Simulation summary

amorphous InGaZnO4 with a low mass density of 5.53 g cm⁻³, Zn atom (with a share of the trapped electrons; neighbours O at 1.97, 1.98 and 2.10 Å; nearest metal Ga at 2.34 Å; 3.58 Å from the defect) at interstitial H (charge -1; as a hydroxyl; nearest metals In at 2.5 Å, Ga at 2.6 Å, In at 2.8 Å, In at 2.8 Å and Zn at 2.9 Å)
functional: HSE06 ΔSCF on r2SCAN geometries
remark: not checked against measurements; a learned potential made the glass; it may ionize in a larger cell; metals trap two of the electrons, and in HSE06 such forms are almost never as stable as charge +1; without the cell's charged background, about 0.2 eV higher per unit of positive charge
Zn 2p XPS binding energy shift vs. the mean over Zn atoms in the defect-free film: -0.36 eV